At the r2SCAN+rVV10 level, initially clean cubic TaN(100) after adsorption of 2.6 F atoms per nm² (periodic surface cell, 0.77 nm² in area) (remark: from a provisional projection; the starting surface has a lower form) shows an ICOHP(F-Ta), mean for added F bonded to 1 Ta of -6.43 eV and an ICOBI_avg (F–Ta) for added F with 1 F–Ta bonds of 0.71.